DD-r²SCAN run on AlN (aluminum nitride), Al_N defect, total spin moment of 1 μB in the -1 charge state and 0 μB in the -2 charge state (remark: such values missed their lab check) finished: Franck–Condon relaxation energy in charge state -1 after a vertical transition from charge state -2 = 0.70 eV, dimensionless Huang–Rhys coupling constant S for the defect relaxing in charge state -1 from its charge -2 geometry = 13, effective harmonic phonon energy of the q = -1 potential energy curve in the -1/-2 configuration coordinate diagram = 44 meV, Franck–Condon relaxation energy in charge state -2 after a vertical transition from charge state -1 = 0.69 eV, dimensionless Huang–Rhys coupling constant S for the defect relaxing in charge state -2 from its charge -1 geometry = 13, effective harmonic phonon energy of the q = -2 potential energy curve in the -1/-2 configuration coordinate diagram = 44 meV
DD-r²SCAN run on monoclinic HfO2 [P21/c], Al on Hf's site next to Al on Hf's site, net spin 1 μB at charge +1 and 0 μB at charge 0 (remark: the same atoms are lower as another defect; from an extrapolated curve; such values missed their lab check) finished: Franck–Condon relaxation energy in charge state +1 after a vertical transition from charge state 0 = 1.41 eV, dimensionless Huang–Rhys coupling constant S for the defect relaxing in charge state +1 from its charge 0 geometry = 42
DD-r²SCAN run on α-alumina [R-3c, rhombohedral], nearest-neighbor Va_O–Ge_Al pair, total spin moment of 1 μB in the +2 charge state and 0 μB in the +1 charge state (remark: one charge is never the lowest (negative U); such values missed their lab check) finished: Franck–Condon relaxation energy in charge state +2 after a vertical transition from charge state +1 = 2.06 eV, dimensionless Huang–Rhys coupling constant S for the defect relaxing in charge state +2 from its charge +1 geometry = 49, effective harmonic phonon energy of the q = +2 potential energy curve in the +2/+1 configuration coordinate diagram = 37 meV, Franck–Condon relaxation energy in charge state +1 after a vertical transition from charge state +2 = 1.90 eV, dimensionless Huang–Rhys coupling constant S for the defect relaxing in charge state +1 from its charge +2 geometry = 55, effective harmonic phonon energy of the q = +1 potential energy curve in the +2/+1 configuration coordinate diagram = 29 meV
DFT-r2SCAN run on α-quartz GeO2 [P3121], vacancy of Ge, net spin 0 μB at charge 0 and 1 μB at charge -1, in a metastable form at charge 0 (remark: a lower electronic state was found; it has rearranged away from the named sites; one charge is never the lowest (negative U); from an extrapolated curve; such values missed their lab check) finished: Franck–Condon relaxation energy in charge state -1 after a vertical transition from charge state 0 = 3.44 eV
DFT-HSE06 run on bixbyite indium oxide [Ia-3, cubic], Hg_In defect, indium site having 6 oxygen neighbours, mean distance 2.19 Å, excess of spin-up over spin-down worth 0 μB at charge +1 and 1 μB at charge 0 (remark: such values missed their lab check) finished: Franck–Condon relaxation energy in charge state +1 after a vertical transition from charge state 0 = 0.83 eV, dimensionless Huang–Rhys coupling constant S for the defect relaxing in charge state +1 from its charge 0 geometry = 19, effective harmonic phonon energy of the q = +1 potential energy curve in the +1/0 configuration coordinate diagram = 38 meV, Franck–Condon relaxation energy in charge state 0 after a vertical transition from charge state +1 = 1.03 eV, dimensionless Huang–Rhys coupling constant S for the defect relaxing in charge state 0 from its charge +1 geometry = 25, effective harmonic phonon energy of the q = 0 potential energy curve in the +1/0 configuration coordinate diagram = 36 meV
DFT-r2SCAN run on tetragonal strontium titanate, Re_Ti defect, total spin moment of 1 μB in the +2 charge state and 2 μB in the +1 charge state (remark: depends on the cell's size; may include a distortion of the host itself; such values missed their lab check) finished: Franck–Condon relaxation energy in charge state +2 after a vertical transition from charge state +1 = 0.74 eV, dimensionless Huang–Rhys coupling constant S for the defect relaxing in charge state +2 from its charge +1 geometry = 13, effective harmonic phonon energy of the q = +2 potential energy curve in the +2/+1 configuration coordinate diagram = 46 meV, Franck–Condon relaxation energy in charge state +1 after a vertical transition from charge state +2 = 0.68 eV, dimensionless Huang–Rhys coupling constant S for the defect relaxing in charge state +1 from its charge +2 geometry = 12, effective harmonic phonon energy of the q = +1 potential energy curve in the +2/+1 configuration coordinate diagram = 44 meV
DFT-HSE06 run on C (carbon) [Fd-3m, cubic], substitutional vanadium impurity, total spin moment of 0 μB in the +1 charge state and 1 μB in the 0 charge state (remark: such values missed their lab check) finished: Franck–Condon relaxation energy in charge state +1 after a vertical transition from charge state 0 = 0.34 eV, dimensionless Huang–Rhys coupling constant S for the defect relaxing in charge state +1 from its charge 0 geometry = 7.6, effective harmonic phonon energy of the q = +1 potential energy curve in the +1/0 configuration coordinate diagram = 45 meV, Franck–Condon relaxation energy in charge state 0 after a vertical transition from charge state +1 = 0.78 eV, dimensionless Huang–Rhys coupling constant S for the defect relaxing in charge state 0 from its charge +1 geometry = 23, effective harmonic phonon energy of the q = 0 potential energy curve in the +1/0 configuration coordinate diagram = 34 meV
HISS run on GaAs (gallium arsenide), nearest-neighbor H_i–Va_Ga pair, total spin moment of 1 μB in the -1 charge state and 0 μB in the -2 charge state (remark: such values missed their lab check) finished: Franck–Condon relaxation energy in charge state -1 after a vertical transition from charge state -2 = 0.23 eV, dimensionless Huang–Rhys coupling constant S for the defect relaxing in charge state -1 from its charge -2 geometry = 17, effective harmonic phonon energy of the q = -1 potential energy curve in the -1/-2 configuration coordinate diagram = 13 meV, Franck–Condon relaxation energy in charge state -2 after a vertical transition from charge state -1 = 0.38 eV, dimensionless Huang–Rhys coupling constant S for the defect relaxing in charge state -2 from its charge -1 geometry = 26, effective harmonic phonon energy of the q = -2 potential energy curve in the -1/-2 configuration coordinate diagram = 14 meV
HISS run on HfZrO4 [Pc], Rh on Hf's site, net spin 1 μB at charge -2 and 0 μB at charge -3, in a metastable form at charge -3 (remark: a lower electronic state was found; such values missed their lab check) finished: Franck–Condon relaxation energy in charge state -2 after a vertical transition from charge state -3 = 1.39 eV, Franck–Condon relaxation energy in charge state -3 after a vertical transition from charge state -2 = 1.41 eV
DFT-HSE06 run on MgO (magnesium oxide), Tc_Mg defect, total spin moment of 1 μB in the 0 charge state and 0 μB in the -1 charge state (remark: such values missed their lab check) finished: Franck–Condon relaxation energy in charge state 0 after a vertical transition from charge state -1 = 1.18 eV, dimensionless Huang–Rhys coupling constant S for the defect relaxing in charge state 0 from its charge -1 geometry = 15, effective harmonic phonon energy of the q = 0 potential energy curve in the 0/-1 configuration coordinate diagram = 73 meV, Franck–Condon relaxation energy in charge state -1 after a vertical transition from charge state 0 = 1.20 eV, dimensionless Huang–Rhys coupling constant S for the defect relaxing in charge state -1 from its charge 0 geometry = 16, effective harmonic phonon energy of the q = -1 potential energy curve in the 0/-1 configuration coordinate diagram = 72 meV
DFT-r2SCAN run on wurtzite beryllium oxide, Va_O defect, total spin moment of 0 μB in the -2 charge state and 1 μB in the -3 charge state (remark: a lower electronic state was found; one charge is never the lowest (negative U); such values missed their lab check) finished: Franck–Condon relaxation energy in charge state -2 after a vertical transition from charge state -3 = 2.21 eV, Franck–Condon relaxation energy in charge state -3 after a vertical transition from charge state -2 = 1.35 eV
DFT-r2SCAN run on low quartz (silica), Tc_Si defect, total spin moment of 4 μB in the -1 charge state and 3 μB in the -2 charge state (remark: such values missed their lab check) finished: Franck–Condon relaxation energy in charge state -1 after a vertical transition from charge state -2 = 1.07 eV, dimensionless Huang–Rhys coupling constant S for the defect relaxing in charge state -1 from its charge -2 geometry = 37, effective harmonic phonon energy of the q = -1 potential energy curve in the -1/-2 configuration coordinate diagram = 22 meV, Franck–Condon relaxation energy in charge state -2 after a vertical transition from charge state -1 = 1.06 eV, dimensionless Huang–Rhys coupling constant S for the defect relaxing in charge state -2 from its charge -1 geometry = 34, effective harmonic phonon energy of the q = -2 potential energy curve in the -1/-2 configuration coordinate diagram = 24 meV